First-principles data

## ordered InSbSe₀.₅S₀.₅Te₂ (Cm)
HSE06+D3(BJ) results
energy of formation: -0.3 eV/atom

## BaYAgS₂Se (Cmcm)
optB86b-vdW results
remark: doubtful: it includes the strain energy of another functional's geometry
energy of formation: -1.7 eV/atom